compound; symmetry; system; functional; result
orthorhombic perovskite CaZrS3; -; -; DFT-r2SCAN; B_0 75 GPa
ordered PdSe0.5S0.5; P42; -; DFT-r2SCAN; B_0 112 GPa
Sc4SbS2; C2/m; -; DFT-r2SCAN; B_0 68 GPa
KCuS; Pnma; -; DFT-HSE06; calculated lowest direct bandgap 2.98 eV
NiCu2Zn; P4/mmm; start: PBEsol; G0W0@PBEsol; "G0W0 quasiparticle weight at the Fermi level (PBEsol starting point) 0.66; Fermi-level band narrowing in one-shot GW starting from PBEsol 16 %; G0W0 occupied bandwidth (PBEsol starting point) 10.37 eV"
YMnB; P4/nmm; -; DFT-r2SCAN; B_0 78 GPa
CaSc3Ni8; R3m; -; DFT-r2SCAN; atomic volume 13.8 Å^3/atom
Mg3Nb2O8; C2/m; -; DFT-HSE06; calculated band-gap energy 4.32 eV